DFT results

When CsLaCdCl6 [P312] is calculated with MACE-MPA-0 (machine-learned potential), the lowest optical-branch frequency at the BZ center (negative for an imaginary mode) is 36.41 cm^-1. We ran MACE-MPA-0 (machine-learned potential) on BaSiN₂ [I-42d] and found that its lowest optical-branch frequency at the BZ center (negative for an imaginary mode) is 84.61 cm^-1. When Sc₂ZrTaN₄ [P2/m] is calculated with PET-OMat-S (machine-learned potential), the lowest optical-branch frequency at the BZ center (negative for an imaginary mode) is 135.1 cm^-1. We ran PET-OMat-S (machine-learned potential) on CuAg₃Au₃In₅ [P3m1] and found that its lowest optical-branch frequency at the BZ center (negative for an imaginary mode) is 21.13 cm^-1. When CdZn₄S₂Se₃ [I-4m2] is calculated with PET-OMat-S (machine-learned potential), the lowest optical-branch frequency at the BZ center (negative for an imaginary mode) is 42.81 cm^-1. When V₃NbFe₂ [P4/mmm] is calculated with PBEsol, the lowest optical-branch frequency at the BZ center (negative for an imaginary mode) is 104.0 cm^-1. We ran HSEsol on Ti₂V₃Fe [R-3m] and found that its lowest optical-branch frequency at the BZ center (negative for an imaginary mode) is 161.2 cm^-1. When InGa₅BP₇ [R3m] is calculated with PET-OMAD-S (machine-learned potential), the lowest optical-branch frequency at the BZ center (negative for an imaginary mode) is 40.18 cm^-1. We ran PBEsol on η-UO₃ and found that its lowest optical-branch frequency at the BZ center (negative for an imaginary mode) is 64.71 cm^-1, its direction-averaged optical dielectric constant is 6.843 and its direction-averaged n(0) is 2.616. We ran PBEsol on Sr3ZnO4 [Pm-3m] and found that its lowest optical-branch frequency at the BZ center (negative for an imaginary mode) is -257.6 cm^-1. When β-Mn₂V₂O₇ (-2.4% equibiaxial strain in (001)) is calculated with PET-OMat-S (machine-learned potential), the lowest optical-branch frequency at the BZ center (negative for an imaginary mode) is 93.44 cm^-1. When LaPt₂Zn₂ [P4/mmm] is calculated with PBEsol, the lowest optical-branch frequency at the BZ center (negative for an imaginary mode) is 73.56 cm^-1.